DFT results

r²SCAN-D4/SMD//B3LYP-D4 gives the cleavage of the Zn–Se bond by aqueous OH⁻ in the Zn(OH)(H2O)2-SeH cluster model of ZnSe (3 extra explicit H2O, [etchant] = 1 M, hydrolysis pathway) (remark: this method missed its lab check; the metal has fewer neighbors than in many solids, so may react far more easily than its film; the metal may hold too few waters; ωB97M-V's barriers on metals are below measured ones) a Gibbs energy barrier at 25 °C (largest rise from the reactants or any minimum reached first) of 44.7 kJ/mol and a log10 of the Eyring rate per bond in s⁻¹ (25 °C, 1 mol/L of etchant) of 5.0.

PBE0-D3(BJ)/SMD//B3LYP-D4 predicts that the aqueous cleavage of the Si-O bond of Si(CF3)(OH)2-OSiH3 (a cluster model of a low-k film or a silane's monolayer) by HF with H3O⁺ (3 further explicit waters, etchant at 1 mol/L, its parts already together, associative path) (remark: this method missed its lab check) has a Gibbs energy barrier at 25 °C (largest rise from the reactants or any minimum reached first) of 44.0 kJ/mol and a log10 of the Eyring rate per bond in s⁻¹ (25 °C, 1 mol/L of preassociated etchant) of 5.1.

r²SCAN-D4/SMD//B3LYP-D4 gives the aqueous cleavage of the Ge-Si bond of GeH(SiH3)(OH)-SiH3 (a cluster model of SiGe) by HF2⁻ with NH4⁺ (3 further explicit waters, etchant at 1 mol/L, its parts already together, direct path with no adduct) (remark: this method missed its lab check; ωB97M-V's barriers for Ge and SiGe are far above those from measured etch rates) a Gibbs energy barrier at 25 °C (largest rise from the reactants or any minimum reached first) of 133.4 kJ/mol and a log10 of the Eyring rate per bond in s⁻¹ (25 °C, 1 mol/L of preassociated etchant) of -10.6.

ωB97M-V/C-PCM//B3LYP-D4 gives the oxidation of the Cd–Se bond in the CdSe cluster model Cd(OH)(H2O)2-SeH by H2O2 in aqueous solution (3 more waters included explicitly, 1 mol dm⁻³ etchant, oxidation proceeds stepwise) (remark: this method missed its lab check; probably too high, as this functional overestimates saddles with a long O-O bond; the metal has fewer neighbors than in many solids, so may react far more easily than its film; the metal may hold too few waters; ωB97M-V's barriers on metals are below measured ones) a Gibbs energy barrier at 25 °C (largest rise from the reactants or any minimum reached first) of 125.5 kJ/mol and a log10 of the Eyring rate per bond in s⁻¹ (25 °C, 1 mol/L of etchant) of -9.2.

ωB97M-V/C-PCM//B3LYP-D4 gives F⁻-induced Si–H bond scission in the SiGe model cluster SiH(GeH3)(OH)–H in water (3 extra explicit H2O, [etchant] = 1 M, associative pathway) (remark: this method missed its lab check; rough, as its top isn't a saddle) a Gibbs energy barrier at 25 °C (largest rise from the reactants or any minimum reached first) of 75.0 kJ/mol and a log10 of the Eyring rate per bond in s⁻¹ (25 °C, 1 mol/L of etchant) of -0.3.

ωB97M-V/SMD//B3LYP-D4 gives the aqueous cleavage of the Si-C bond of Si(OH)F2-CH2SiH3 (a cluster model of SiC or SiCO) by HF with H3O⁺ (1 M pre-complexed etchant, +3 explicit H2O, associative route, alternative to the lowest route found) (remark: this method missed its lab check) a Gibbs energy barrier at 25 °C (largest rise from the reactants or any minimum reached first) of 154.2 kJ/mol.

LC-ωPBE-D3(BJ)/SMD//B3LYP-D4 predicts that scission of the Sn-O linkage in Sn(OH)3-OIn(OH)2(H2O), a cluster model for an oxide containing In, Ga, Zn or Sn such as IGZO or ITO, by H3PO4 in water (3 further explicit waters, etchant at 1 mol/L, a second alternative to the lowest path found, a path on which the metal first binds the new group) (remark: this method missed its lab check; rough, as a constrained structure stands in for a saddle; the metal has fewer neighbors than in many solids, so may react far more easily than its film; the metal may hold too few waters; ωB97M-V's barriers on metals are below measured ones; forms with a further bridge, which can be much lower, were left out) has a Gibbs energy barrier at 25 °C (largest rise from the reactants or any minimum reached first) of 61.8 kJ/mol.

r²SCAN-D4/SMD//B3LYP-D4 predicts that the ethylenediamine-assisted Si–O hydrolysis step in the aqueous etching of SiO2 (modeled by the Si(OSiH3)3-OH cluster) (3 additional explicit water molecules, 1 M etchant, associative pathway, not the lowest path found) (remark: this method missed its lab check) has a Gibbs energy barrier at 25 °C (largest rise from the reactants or any minimum reached first) of 55.6 kJ/mol.

ωB97M-V/SMD//B3LYP-D4 gives Si-O bond cleavage in the Si(OH)3-OC2H5 cluster model of deposited SiO2 by H3PO4 in aqueous solution (3 extra explicit H2O, [etchant] = 1 M, associative pathway) (remark: this method missed its lab check) a Gibbs energy barrier at 25 °C (largest rise from the reactants or any minimum reached first) of 63.7 kJ/mol, a log10 of the Eyring rate per bond in s⁻¹ (25 °C, 1 mol/L of etchant) of 1.6 and a log10 of the second-order Eyring rate constant per bond in L mol⁻¹ s⁻¹ (25 °C, dilute limit) of 1.6.

PBE0-D3(BJ)/SMD//B3LYP-D4 predicts that the aqueous cleavage of the Si-O bond of SiF3-OTi(OH)3 (a cluster model of a silicate of Ti) by HF with H3O⁺ (3 further explicit waters, etchant at 1 mol/L, its parts already together, associative path) (remark: this method missed its lab check; the metal has fewer neighbors than in many solids, so may react far more easily than its film; the metal may hold too few waters; forms with a further bridge, which can be much lower, were left out) has a Gibbs energy barrier at 25 °C (largest rise from the reactants or any minimum reached first, even off the path) of 41.7 kJ/mol and a log10 of the Eyring rate per bond in s⁻¹ (25 °C, 1 mol/L of preassociated etchant) of 5.5.

PBE0-D3(BJ)/SMD//B3LYP-D4 gives the aqueous cleavage of the Si-C bond of SiF3-CH2SiH3 (a cluster model of SiC or SiCO) by OH⁻ with N(CH3)4⁺ (associative mechanism, 3 additional explicit waters, preformed etchant complex at 1 mol/L) (remark: this method missed its lab check) a Gibbs energy barrier at 25 °C (largest rise from the reactants or any minimum reached first) of 134.7 kJ/mol and a log10 of the Eyring rate per bond in s⁻¹ (25 °C, 1 mol/L of preassociated etchant) of -10.8.

ωB97M-V/SMD//B3LYP-D4 gives the aqueous cleavage of the Al-N bond of AlF2(H2O)-NHAl(OH)2(H2O) (a cluster model of AlN) by OH⁻ (3 further explicit waters, etchant at 1 mol/L, hydrolysis) (remark: this method missed its lab check; the metal has fewer neighbors than in many solids, so may react far more easily than its film; the metal may hold too few waters; ωB97M-V's barriers on metals are below measured ones; forms with a further bridge, which can be much lower, were left out) a Gibbs energy barrier at 25 °C (largest rise from the reactants or any minimum reached first) of 39.6 kJ/mol and a log10 of the Eyring rate per bond in s⁻¹ (25 °C, 1 mol/L of etchant) of 5.9.

r²SCAN-D4/SMD//B3LYP-D4 gives the aqueous cleavage of the Si-O bond of Si(OH)3-OAl(OH)3⁻ (a cluster model of a silicate of Al) by acid hydrolysis with H3O⁺ (3 further explicit waters, etchant at 1 mol/L, an alternative to the lowest path found, associative path) (remark: this method missed its lab check; the metal has fewer neighbors than in many solids, so may react far more easily than its film; the metal may hold too few waters; forms with a further bridge, which can be much lower, were left out) a Gibbs energy barrier at 25 °C (largest rise from the reactants or any minimum reached first) of 79.1 kJ/mol.

ωB97M-V/SMD//B3LYP-D4 gives the aqueous oxidation of the Ge-Ge bond of GeH(GeH3)(OH)-GeH3 (a cluster model of germanium) by H2O2 with F⁻ (3 further explicit waters, etchant at 1 mol/L, its parts already together, one-step oxidation) (remark: this method missed its lab check; ωB97M-V's barriers for Ge and SiGe are far above those from measured etch rates) a Gibbs energy barrier at 25 °C (largest rise from the reactants or any minimum reached first) of 148.9 kJ/mol and a log10 of the Eyring rate per bond in s⁻¹ (25 °C, 1 mol/L of preassociated etchant) of -13.3.

ωB97M-V/SMD//B3LYP-D4 gives Si-H bond oxidation by H2SO5 in water, with the Si(OSiH3)2(SiH3)-H cluster representing silicon's native oxide (extra explicit H2O: 3, etchant: 1 M and preassociated, oxidation: multistep) (remark: this method missed its lab check) a Gibbs energy barrier at 25 °C (largest rise from the reactants or any minimum reached first) of 120.2 kJ/mol and a log10 of the Eyring rate per bond in s⁻¹ (25 °C, 1 mol/L of preassociated etchant) of -8.3.

r²SCAN-D4/SMD//B3LYP-D4 predicts that HF-mediated Si–O bond scission in aqueous SiF3-OGa(OH)2(H2O) (a molecular model of gallium silicate) (3 extra explicit H2O, [etchant] = 1 M, associative pathway) (remark: this method missed its lab check; the metal has fewer neighbors than in many solids, so may react far more easily than its film; the metal may hold too few waters; forms with a further bridge, which can be much lower, were left out) has a Gibbs energy barrier at 25 °C (largest rise from the reactants or any minimum reached first) of 34.7 kJ/mol and a log10 of the Eyring rate per bond in s⁻¹ (25 °C, 1 mol/L of etchant) of 6.7.

r²SCAN-D4/SMD//B3LYP-D4 predicts that the OH⁻-induced splitting of the Sn–O bond in a water-solvated tin silicate cluster (SnF3-OSi(OH)3) (3 extra explicit H2O, [etchant] = 1 M, hydrolysis pathway) (remark: this method missed its lab check; the metal has fewer neighbors than in many solids, so may react far more easily than its film; the metal may hold too few waters; ωB97M-V's barriers on metals are below measured ones; forms with a further bridge, which can be much lower, were left out) has a Gibbs energy barrier at 25 °C (largest rise from the reactants or any minimum reached first) of 51.5 kJ/mol and a log10 of the Eyring rate per bond in s⁻¹ (25 °C, 1 mol/L of etchant) of 3.8.

ωB97M-V/SMD//B3LYP-D4 gives the cleavage of the Si–N bond of the silicon nitride cluster model SiF3-N(SiH3)2 by HF in aqueous solution (1 further explicit water, etchant at 1 mol/L, associative path) (remark: this method missed its lab check; ωB97M-V's Si-N barriers are far below those from measured etch rates) a Gibbs energy barrier at 25 °C (largest rise from the reactants or any minimum reached first) of 59.8 kJ/mol, a log10 of the Eyring rate per bond in s⁻¹ (25 °C, 1 mol/L of etchant) of 2.3 and a log10 of the second-order Eyring rate constant per bond in L mol⁻¹ s⁻¹ (25 °C, dilute limit) of 2.3.

ωB97M-V/C-PCM//B3LYP-D4 predicts that the aqueous-phase reaction SiH3-SiH3 + OH⁻ (Si–Si cleavage, Si cluster model) (1 further explicit water, etchant at 1 mol/L, associative path) (remark: this method missed its lab check; with so few waters the barrier may be far off) has a Gibbs energy barrier at 25 °C (largest rise from the reactants or any minimum reached first) of 30.5 kJ/mol and a log10 of the Eyring rate per bond in s⁻¹ (25 °C, 1 mol/L of etchant) of 7.5.

ωB97M-V/C-PCM//B3LYP-D4 predicts that the B(OH)2-OSi(OH)3 + OH⁻ reaction in water (B–O cleavage, borosilicate glass cluster model) (1 further explicit water, etchant at 1 mol/L, associative path) (remark: this method missed its lab check; with so few waters the barrier may be far off) has a Gibbs energy barrier at 25 °C (largest rise from the reactants or any minimum reached first) of 51.5 kJ/mol and a log10 of the Eyring rate per bond in s⁻¹ (25 °C, 1 mol/L of etchant) of 3.8.

PBE0-D3(BJ)/SMD//B3LYP-D4 gives the Si-Si bond rupture of SiHF-Si under attack by F⁻ (with NH4⁺) in aqueous solution, on an edge of a ten-atom cage of silicon with H caps, as on a (100) face (cluster model) (1 M pre-complexed etchant, +3 explicit H2O, associative route, alternative to the lowest route found) (remark: this method missed its lab check; rough, as a constrained structure stands in for a saddle) a Gibbs energy barrier at 25 °C (largest rise from the reactants or any minimum reached first) of 70.0 kJ/mol.

r²SCAN-D4/SMD//B3LYP-D4 predicts that Al–As bond cleavage in AlCl2(H2O)-AsH2 (a cluster model of AlAs) by H3PO4 in aqueous solution (3 further explicit waters, etchant at 1 mol/L, a second alternative to the lowest path found, a path on which the metal first binds the new group) (remark: this method missed its lab check; the metal has fewer neighbors than in many solids, so may react far more easily than its film; the metal may hold too few waters; ωB97M-V's barriers on metals are below measured ones) has a Gibbs energy barrier at 25 °C (largest rise from the reactants or any minimum reached first) of 22.0 kJ/mol.

ωB97M-V/C-PCM//B3LYP-D4 predicts that aqueous Si–O scission in a Si(OSiH3)3-OH cluster used to model SiO2 (H2O as the attacking species, F⁻ as the assisting anion) (3 additional explicit water molecules, 1 M etchant, associative pathway, not the lowest path found) (remark: this method missed its lab check) has a Gibbs energy barrier at 25 °C (largest rise from the reactants or any minimum reached first) of 74.6 kJ/mol.

LC-ωPBE-D3(BJ)/SMD//B3LYP-D4 predicts that In-O bond breaking by Cl⁻(aq) in In2O3 modeled as an In(OH)2(H2O)-OIn(OH)2(H2O) cluster (3 additional explicit water molecules, 1 M etchant, pathway in which the metal first binds the incoming group) (remark: this method missed its lab check; the metal has fewer neighbors than in many solids, so may react far more easily than its film; the metal may hold too few waters; ωB97M-V's barriers on metals are below measured ones; forms with a further bridge, which can be much lower, were left out) has a Gibbs energy barrier at 25 °C (largest rise from the reactants or any minimum reached first) of 41.2 kJ/mol and a log10 of the Eyring rate per bond in s⁻¹ (25 °C, 1 mol/L of etchant) of 5.6.